crystal & symmetry & system & functional & remark & result \\
\hline
the aqueous cleavage of the Si-Si bond of Si(OH)3-SiH2CH3 (a cluster model of carbon-doped silicon) by OH⁻ & - & 3 further explicit waters, etchant at 1 mol/L, associative path & ωB97M-V/C-PCM//B3LYP-D4 & this method missed its lab check; B3LYP-D4 and ωB97M-V disagree, so the saddle may be misplaced & Gibbs free energy of activation ΔG‡ at 25 °C for the greatest climb from the reactants or any previously reached minimum 43.5 kJ mol⁻¹; log10 of the Eyring rate constant per bond (s⁻¹) at 25 °C and 1 M etchant 5.2 \\
amorphous InGaZnO4 & - & O atom (bonded to 1 In and 2 Ga; 2.37 Å from the defect) at an O vacancy (charge 0; the missing O was bonded to 3 In and 1 Ga; nearest metals Ga at 1.4 Å, In at 1.9 Å, In at 2.2 Å, In at 2.6 Å and Ga at 3.4 Å) & LAK on r²SCAN geometries & such values missed their lab check; a learned potential made the glass & C_Q(¹⁷O) 5.88 MHz \\
α-quartz SiO2 & P3221 & interstitial C, charge +2 & r²SCAN & metastable, as the same atoms form a lower defect & Bader charge of one O atom 4.1 Å from the defect center -1.61 e; Bader charge of one O atom 4.2 Å from the defect center -1.61 e \\
amorphous Ta2O5 with 4.7 OH per nm², carrying the product of O-H* + Ru(tmm)(CO)3 → O-Ru(CO)3(tmm·H)* & - & reaction Ru(CO)3(tmm·H)* + H2 → RuH(CO)3(tmm·H)* + H* (with that H on an atom that held the fragment, and then RuC7H8O3 leaves to the gas), 1.27 nm² cell, gas at 10 Pa & transition-state theory on ωB97M-V//r²SCAN+rVV10 & not checked against measurements; an upper limit; one patch of a glass that a learned potential made; the slab has a lower form & log10 of the net rate per site in s⁻¹ at 150 °C, ignoring competing reactions -5.9; log10 of the net rate per site in s⁻¹ at 250 °C, ignoring competing reactions -4.0; log10 of the net rate per site in s⁻¹ at 350 °C, ignoring competing reactions -2.8; log10 of the net rate per site in s⁻¹ at 450 °C, ignoring competing reactions -1.8 \\
Ti-substituted Pca2₁ HfO$_2$, 6.25% of cation sites & - & (111) film under -1% biaxial strain, one quasirandom Hf$_{30}$Ti$_2$O$_{64}$ supercell, lowest of the unconstrained polarization-reversal paths found, 32 f.u. reversed & r²SCAN+rVV10 & not checked against measurements & switching barrier E$_b$ 38.4 meV per formula unit \\
anatase TiO$_2$(101), initially without adsorbates, modified by swapping 3.4 O per square nanometre for 2 Br apiece & - & 1.16 nm² slab cell & r²SCAN+rVV10 & - & mean net atomic charge (Bader) of added Br with 2 Ti neighbours -0.52 e; d(Br-Ti), mean for added Br bonded to 2 Ti 2.594 Å \\
amorphous In-Ga-O with In:Ga = 1:5 & - & Ga atom (neighbours O at 1.86, 1.89 and 1.94 Å; nearest metal In at 2.99 Å; 2.01 Å from the defect) with the most spin in its sphere at an O vacancy holding one H (charge 0; as H on metal; the missing O was bonded to 1 In and 2 Ga; nearest metals Ga at 1.8 Å, Ga at 2.0 Å, In at 2.1 Å, Ga at 3.6 Å and Ga at 3.6 Å) & r²SCAN & a learned potential made the glass; it may ionize in a larger cell; this form is never the stable one in HSE06 & local s spin magnetization inside the PAW sphere 0.189 electrons; n$_p$↑ − n$_p$↓ within the atomic PAW sphere 0.119 electrons; d-orbital spin population in the atom's PAW sphere -0.001 electrons \\
isolated system of one neutral ruthenium atom and one neutral cesium atom & - & lowest potential curve found, separated-atom asymptote set to zero & scalar-relativistic LDA & not checked against measurements & pair interaction energy at an interatomic distance of 0.8 Å 658.9 eV; pair interaction energy at an interatomic distance of 0.9 Å 417.5 eV; pair interaction energy at an interatomic distance of 1 Å 266.6 eV; pair interaction energy at an interatomic distance of 1.1 Å 169.3 eV; pair interaction energy at an interatomic distance of 1.2 Å 108.0 eV; pair interaction energy at an interatomic distance of 1.3 Å 68.79 eV \\
Al$_3$Ni$_2$ & No. 164 & mode I cleavage on (0001), D513 structure, cut between atomic planes 1.44 Å apart, with Al outermost on both sides & r²SCAN & - & surface broken bond density D$_b$ 36.0 per nm²; constrained (uniaxial-strain) modulus M normal to the plane 324 GPa \\
substrate-free ZrO$_2$ film 6 cation layers thick, cut parallel to the (100) plane of the antipolar Pbca crystal & - & indices for (a, b, c) = (10.1, 5.3, 5.1) Å, 2 NH$_3$(ads) per 27 Å² on each side & LDA on r²SCAN+rVV10 geometries & not checked against measurements; sensitive to the arrangement of H & unsigned vacuum potential jump ΔV$_{vac}$ between opposite faces 0.00 eV \\
mono-H-terminated Si(111), one H per top-layer Si & - & etch step H2O2(g) → H2O (near the surface, with no covalent bond to it) + O (on its neighbour Si and the site's own Si), with the surface's Si-Si (the named bond) parted (the first reaction of H2O2 near the Si-Si back bond of (*Si)2Si(OH)2; once the site has reacted with 1 H2O), 1.15 nm² slab cell & HSE06-D3(BJ)//r²SCAN+rVV10 & r2SCAN+rVV10 missed its lab check on barriers; another bond may react more easily & intrinsic barrier from the adsorbed state 0.98 eV; E$_{TS}$ − E$_{separated}$ reactants 0.48 eV; reverse reaction barrier 5.85 eV \\
1e⁻ reduction of aqueous [Co(OH)$_2$(H$_2$O)$_4$]⁺ & - & - & LC-ωPBE-D3(BJ)/SMD//B3LYP-D4 with no outer waters and a literature proton hydration energy & the same calculation in ωB97M-V/SMD missed its lab check; the method's mean absolute error on like measurements is 0.44 V & standard reduction potential on the SHE scale 1.08 V \\